| formula | space group | case | functional | result |
|---|---|---|---|---|
| SrEu2Bi2 | P-3m1, #164 | - | PBEsol | ρ_calc 7.342 g/cc; avg. NN distance rNN 3.325 Å; lattice parameter a 5.587 Å; cell length c 6.774 Å; average distance between Eu and its 11 nearest neighbours 3.696 Å |
| Rb2Al2AsP | P2/c, #13 | 2:2 superlattice | HSE06 | ρ_calc 3.391 g/cc; avg. NN distance rNN 2.717 Å; lattice parameter a 8.560 Å; length of lattice vector b 8.052 Å; cell length c 10.80 Å; cell angle beta (conventional cell) 119.5 degrees |
| MgRuZn | Amm2 | - | PBEsol | ρ_calc 7.266 g/cc; avg. NN distance rNN 2.707 Å; lattice parameter a 4.441 Å; length of lattice vector b 2.746 Å; cell length c 14.30 Å; average distance between Ru and its 12 nearest neighbours 2.738 Å |
| Mg4Ag6InHg | P2/m, #10 | 1:1 superlattice | r²SCAN | ρ_calc 7.980 g/cc; avg. NN distance rNN 2.838 Å; lattice parameter a 5.787 Å; length of lattice vector b 4.672 Å; cell length c 8.159 Å; cell angle beta (conventional cell) 90.69 degrees |